DFT results

We ran r²SCAN-L on CuSnS3 [R-3] and found that its density of states within about 0.2 eV of the Fermi energy is 0.701 states/eV per atom. We ran BEEF-vdW on Zn<sub>5</sub>Au [#189] ((0001) in-plane biaxial strain of -0.5%) and found that its density of states within about 0.2 eV of the Fermi energy is 0.249 states/eV per atom, its elastic strain energy is 0.317 meV atom⁻¹ and its direction-averaged in-plane stress σ<sub>ip</sub> (positive for tension) is -0.627 GPa. We ran WC on ZnRh<sub>2</sub>B<sub>2</sub> [#139] and found that its density of states within about 0.2 eV of the Fermi energy is 0.245 states/eV per atom. When ReHfSi [#189] is calculated with BEEF-vdW, the density of states within about 0.2 eV of the Fermi energy is 0.268 states/eV per atom. We ran DFT-PBEsol on AlWMo<sub>2</sub> [#225] and found that its density of states within about 0.2 eV of the Fermi energy is 0.845 states/eV per atom, its avg. Fermi velocity v<sub>F</sub> is 4.395 10⁵ m/s, its VRH shear modulus G is 76.36 GPa, its Young's modulus (Voigt–Reuss–Hill average) is 207.1 GPa, its second-order elastic constant C<sub>11</sub> is 290.1 GPa and its second-order elastic constant C<sub>12</sub> is 213.8 GPa. When In<sub>2</sub>Cu [#225] is calculated with DFT-r2SCAN, the density of states within about 0.2 eV of the Fermi energy is 0.324 states/eV per atom, the avg. Fermi velocity v<sub>F</sub> is 13.15 10⁵ m/s, the VRH shear modulus G is 33.42 GPa, the Young's modulus (Voigt–Reuss–Hill average) is 85.96 GPa, the second-order elastic constant C<sub>11</sub> is 109.2 GPa and the second-order elastic constant C<sub>12</sub> is 45.87 GPa. We ran DFT (LDA) on AgIr<sub>2</sub>Ru [#156] and found that its density of states within about 0.2 eV of the Fermi energy is 1.171 states/eV per atom and its avg. Fermi velocity v<sub>F</sub> is 3.396 10⁵ m/s. We ran rVV10 on PbLu<sub>2</sub>Cl<sub>2</sub> [#166] and found that its density of states within about 0.2 eV of the Fermi energy is 0.240 states/eV per atom, its VRH shear modulus G is 13.82 GPa, its Young's modulus (Voigt–Reuss–Hill average) is 35.52 GPa, its second-order elastic constant C<sub>11</sub> is 54.58 GPa, its second-order elastic constant C<sub>12</sub> is 20.65 GPa and its second-order elastic constant C<sub>13</sub> is 17.64 GPa. We ran DFT (LDA) on GaNb<sub>4</sub>SiN<sub>2</sub> [#187] and found that its density of states within about 0.2 eV of the Fermi energy is 0.435 states/eV per atom. When HfZrSe2Te2 [C2/m] (-1.6% biaxial strain in the (100) plane) is calculated with r²SCAN+D3(BJ), the density of states within about 0.2 eV of the Fermi energy is 0.123 states/eV per atom, the elastic strain energy is 5.158 meV atom⁻¹ and the direction-averaged in-plane stress σ<sub>ip</sub> (positive for tension) is -1.780 GPa. When TiW5 [P-3m1] is calculated with DFT-r2SCAN, the density of states within about 0.2 eV of the Fermi energy is 0.501 states/eV per atom, the direction-averaged ω<sub>p</sub> is 6.171 eV, the ω<sub>p</sub> (basal plane) is 6.320 eV, the ħω_p,c is 5.861 eV, the directionally averaged resistivity–mean free path product is 10.01 10⁻¹⁶ Ω m² and the ρ<sub>0λ</sub> within the basal plane is 9.727 10⁻¹⁶ Ω m². We ran DFT-r2SCAN on Al<sub>3</sub>Ag<sub>2</sub>Ti [#6] and found that its density of states within about 0.2 eV of the Fermi energy is 0.350 states/eV per atom, its direction-averaged ω<sub>p</sub> is 4.545 eV and its directionally averaged resistivity–mean free path product is 16.27 10⁻¹⁶ Ω m². We ran r²SCAN+SOC on Cu2ZnPbS2Se2 [Fmm2] (on the lattice of Cu2ZnGeS2Se2) and found that its density of states within about 0.2 eV of the Fermi energy is 0.164 states/eV per atom. We ran MS1 on Ni<sub>7</sub>Ge [#225] and found that its density of states within about 0.2 eV of the Fermi energy is 0.779 states/eV per atom, its spin polarization P close to the Fermi level is -59.42 % and its maximum local spin moment is 0.931 μ_B. When CuY<sub>2</sub>Lu [#123] (at the lattice parameters of LaY<sub>2</sub>Cu) is calculated with DFT-HSE06, the density of states within about 0.2 eV of the Fermi energy is 0.867 states/eV per atom and the avg. Fermi velocity v<sub>F</sub> is 3.187 10⁵ m/s. When WMo2Ru5 [Fmm2] is calculated with r²SCAN+SOC, the density of states within about 0.2 eV of the Fermi energy is 0.729 states/eV per atom. When ordered Sn<sub>0.25</sub>Ge<sub>0.375</sub>Si<sub>0.375</sub> [#160] is calculated with DFT-PBEsol, the density of states within about 0.2 eV of the Fermi energy is 0.055 states/eV per atom, the VRH shear modulus G is 40.84 GPa, the Young's modulus (Voigt–Reuss–Hill average) is 101.5 GPa, the second-order elastic constant C<sub>11</sub> is 122.3 GPa, the second-order elastic constant C<sub>12</sub> is 39.86 GPa and the second-order elastic constant C<sub>13</sub> is 32.03 GPa. When RhRuTa<sub>2</sub> [#225] is calculated with DFT-PBEsol, the density of states within about 0.2 eV of the Fermi energy is 1.458 states/eV per atom, the avg. Fermi velocity v<sub>F</sub> is 3.295 10⁵ m/s, the direction-averaged ω<sub>p</sub> is 6.064 eV and the directionally averaged resistivity–mean free path product is 5.376 10⁻¹⁶ Ω m². When KO<sub>8</sub> [#107] is calculated with AM05, the density of states within about 0.2 eV of the Fermi energy is 0.548 states/eV per atom. When Ti2VPd [P42/mmc] is calculated with OFR2, the density of states within about 0.2 eV of the Fermi energy is 0.985 states/eV per atom. When Nb<sub>5</sub>Hf [#65] (at the lattice parameters of TaNb<sub>5</sub>) is calculated with DFT-PBEsol, the density of states within about 0.2 eV of the Fermi energy is 1.495 states/eV per atom. We ran vdW-DF3-opt2 on PdTi<sub>2</sub>Sb<sub>3</sub> [#115] and found that its density of states within about 0.2 eV of the Fermi energy is 0.732 states/eV per atom. We ran DFT-PBEsol on Cd<sub>3</sub>MgBa<sub>2</sub>Ge<sub>4</sub> [#21] ((001) in-plane biaxial strain of -1%) (remark: doubtful) and found that its density of states within about 0.2 eV of the Fermi energy is 0.367 states/eV per atom. When Zn<sub>3</sub>AuLa [#107] is calculated with DFT-HSE06 (remark: doubtful: it relaxed to a cell whose proportions differ from the given one's by over 8%), the density of states within about 0.2 eV of the Fermi energy is 0.475 states/eV per atom. We ran rSCAN on CuIrW [#129] and found that its density of states within about 0.2 eV of the Fermi energy is 0.649 states/eV per atom. When cubic perovskite FeBaO<sub>3</sub> ((111)-plane biaxial strain: +2.4%, cell clamped out of plane) is calculated with LAK, the density of states within about 0.2 eV of the Fermi energy is 0.295 states/eV per atom, the spin polarization P close to the Fermi level is -6.24 %, the maximum local spin moment is 3.692 μ_B, the elastic strain energy is 13.66 meV atom⁻¹ and the direction-averaged in-plane stress σ<sub>ip</sub> (positive for tension) is 7.457 GPa. When AgLiPd<sub>2</sub>Zr<sub>2</sub> [#38] is calculated with DFT (LDA), the density of states within about 0.2 eV of the Fermi energy is 0.585 states/eV per atom. When TiWPtAl3 [Amm2] (-1% uniaxial strain along [010]) is calculated with HISS, the density of states within about 0.2 eV of the Fermi energy is 0.201 states/eV per atom, the elastic strain energy is 0.627 meV atom⁻¹ and the σ (uniaxial, tension positive) is -1.540 GPa. When NbTiMo2 [Imm2] is calculated with BEEF-vdW, the density of states within about 0.2 eV of the Fermi energy is 0.919 states/eV per atom and the avg. Fermi velocity v<sub>F</sub> is 4.049 10⁵ m/s. When gamma-CuTi-type AgTi is calculated with BEEF-vdW, the density of states within about 0.2 eV of the Fermi energy is 0.559 states/eV per atom and the avg. Fermi velocity v<sub>F</sub> is 3.593 10⁵ m/s. When In<sub>2</sub>PdAu [#6] is calculated with DFT-HSE06, the density of states within about 0.2 eV of the Fermi energy is 0.299 states/eV per atom. When Ga<sub>3</sub>Cu<sub>2</sub>La [#191] ((10-10) in-plane biaxial strain of -1.6%) is calculated with r²SCAN+SOC, the density of states within about 0.2 eV of the Fermi energy is 0.289 states/eV per atom and the direction-averaged in-plane stress σ<sub>ip</sub> (positive for tension) is -2.894 GPa.